DFT results

DFT-r2SCAN predicts that MgPtSi in Pnma has a total magnetic moment per atom of 0.00 μB per atom.